{"formula": "Ni4Co8Pd3Pt", "sg": "P3m1, No. 156", "xc": "PET-OMat-S (machine-learned potential)", "stiffness matrix element C44 [GPa]": 67.16, "maximum zone-centre vibrational frequency of the computational cell [cm-1]": 300.5, "mixing enthalpy with respect to P3m1 NiCo2Pd and P3m1 NiCo2Pt [meV per atom]": -1.261, "ν_H": 0.306, "v_L (polycrystal) [km/s]": 5.388, "S-wave velocity of the polycrystalline material [km/s]": 2.847}
{"formula": "CaScSe2", "sg": "P4/nmm", "xc": "PET-MAD-S 1.6 (machine-learned potential)", "stiffness matrix element C44 [GPa]": 24.92, "ν_H": 0.254, "v_L (polycrystal) [km/s]": 5.045, "S-wave velocity of the polycrystalline material [km/s]": 2.897, "Debye characteristic temperature from elastic data [K]": 336.6}